Task: estimate the PBEsol result for P substituting for Ti at the (131) twin boundary in C54 TiSi2 (one solute atom per 0.73 nm², with a the shortest axis and c the longest) (remark: not checked against measurements).
Answer: Rice-Wang embrittlement energy per solute atom, signed negative for embrittlers and positive for cohesion enhancers, solute at its lowest-energy site on either fracture surface -1.87 eV

Q: What does r2SCAN give for carbon impurity at the CSL Σ9 (221)[11̄0] symmetric tilt boundary in fcc iridium (one solute atom per 0.89 nm²) (remark: only its sign was checked against measurements)?
A: The Rice-Wang embrittlement energy per solute atom, signed negative for embrittlers and positive for cohesion enhancers, solute at its lowest-energy site on either fracture surface is -0.60 eV and the ΔW_sep (solute at its lowest-energy fracture-surface site) is -0.11 J/m^2.

Q: What does r2SCAN give for the W_Cu substitution at the CSL Σ5 (310)[001] symmetric tilt boundary in θ CuAl₂ (one solute atom per 0.91 nm²) (remark: not checked against measurements)?
A: The solute-induced change in the work of separation per solute atom in the Rice-Wang model, solute staying where cleavage leaves it (negative = embrittling) is 0.26 eV, the areal change in separation energy caused by the solute, with no solute rearrangement to other sites on the fracture surface is 0.05 J/m^2 and the surface segregation energy from a substitutional site in bulk CuAl₂, solute left at its as-cleaved site (negative if bound) is -0.04 eV.

Task: estimate the RPBE result for carbon at the coincidence interface of iridium (111) with silicon-terminated 3C-SiC(111) (one solute atom per 0.77 nm², matched at 4:3 surface cells, rotated by 30°, SiC strained by 1.9% and 1.9%) (remark: the same calculation in r2SCAN missed its lab check; an idealized interface, with no sites tried inside the SiC; the conductor would break within itself first; includes a transfer of charge that parted faces wouldn't have).
Answer: change in ideal work of separation per segregant atom, Rice-Wang thermodynamic model, segregant on the SiC fracture surface (negative if embrittling) -1.02 eV

Task: estimate the RPBE result for Ti substituting for Al at the Σ5 (310)[001] symmetric tilt grain boundary in CsCl-type IrAl (one solute atom per 0.85 nm²) (remark: not checked against measurements).
Answer: Rice-Wang embrittlement energy per solute atom, signed negative for embrittlers and positive for cohesion enhancers, solute at its lowest-energy site on either fracture surface -0.08 eV

Q: What does RPBE give for interstitial O at the Σ3 (112)[1-10] symmetric tilt grain boundary in CsCl-type NiAl (one solute atom per 0.80 nm²) (remark: not checked against measurements)?
A: The Rice-Wang embrittlement energy per solute atom, signed negative for embrittlers and positive for cohesion enhancers, solute at its lowest-energy site on either fracture surface is -1.81 eV.

Q: What does PBEsol give for Re at the Cu(111)/β-Si₃N₄(0001) coincidence interface (one solute atom per 0.50 nm², matched at 9:1 surface cells, rotated by 0°, Si3N4 strained by -0.3% and -0.3%) (remark: the same calculation in r2SCAN missed its lab check; an idealized interface, with no sites tried inside the Si3N4; the conductor would break within itself first; the fracture surfaces are metastable)?
A: The Rice-Wang embrittlement energy per solute atom, signed negative for embrittlers and positive for cohesion enhancers, solute ending up on the Cu fracture surface is 0.49 eV.

Task: estimate the PBEsol result for interstitial C at the metastable form of the coincidence interface of NiAl(110) with N-terminated wurtzite AlN(000-1) (one solute atom per 0.93 nm², matched at 8:11 surface cells, rotated by 12.4°, AlN strained by 3.7% and -2.7%) (remark: the same calculation in r2SCAN missed its lab check; an idealized interface, with no sites tried inside the AlN; the clean interface may be only metastable; the conductor would break within itself first; the fracture surfaces are metastable).
Answer: change in ideal work of separation per segregant atom, Rice-Wang thermodynamic model, segregant on the NiAl fracture surface (negative if embrittling) -0.02 eV

Task: estimate the PBEsol result for Al-site Si at the [11̄0] symmetric tilt Σ3 (111) grain boundary in CsCl-type RuAl (one solute atom per 0.62 nm²) (remark: not checked against measurements; the fracture surfaces are metastable).
Answer: Rice-Wang embrittlement energy per solute atom, signed negative for embrittlers and positive for cohesion enhancers, solute at its lowest-energy site on either fracture surface -0.52 eV

Task: estimate the r2SCAN result for Sc at the Σ5 (310)[001] symmetric tilt grain boundary in bcc Mo (one solute atom per 0.78 nm²) (remark: only its sign was checked against measurements).
Answer: Rice-Wang embrittlement energy per solute atom, signed negative for embrittlers and positive for cohesion enhancers, solute at its lowest-energy site on either fracture surface -1.37 eV and ΔW_sep (solute at its lowest-energy fracture-surface site) -0.28 J/m^2

Q: What does r2SCAN give for Zn at the Σ3 (112)[1-10] symmetric tilt grain boundary in fcc Cu (one solute atom per 0.63 nm²) (remark: only its sign was checked against measurements)?
A: The Rice-Wang embrittlement energy per solute atom, signed negative for embrittlers and positive for cohesion enhancers, solute at its lowest-energy site on either fracture surface is -0.23 eV and the ΔW_sep (solute at its lowest-energy fracture-surface site) is -0.06 J/m^2.

Task: estimate the PBEsol result for W at the (10-12)[1-210] symmetric tilt grain boundary in hcp Ru (one solute atom per 0.69 nm²) (remark: only its sign in r2SCAN was checked against measurements).
Answer: Rice-Wang embrittlement energy per solute atom, signed negative for embrittlers and positive for cohesion enhancers, solute at its lowest-energy site on either fracture surface -0.09 eV